DFT (LDA) gives HgBrI (P-4m2) a hole eff. mass (directional harmonic avg.) of 0.408 m0.
rVV10 gives ScGe₂SbTe₅ (#156) (ε_biax = -1.6% in the (0001) plane) a hole eff. mass (directional harmonic avg.) of 0.158 m0, a strain energy Es of 3.907 meV/atom and an average in-plane stress (σxx + σyy)/2 (tensile > 0) of -1.308 GPa.
GFN1-xTB (tight binding) predicts that AgCu₂Cl₃ (#119) (remark: doubtful) has a hole eff. mass (directional harmonic avg.) of 3.345 m0.
DFT-PBEsol gives Y₃GaO₆ (#36) (+1% [001] uniaxial strain, lateral dimensions fixed) (remark: doubtful) a hole eff. mass (directional harmonic avg.) of 1.985 m0.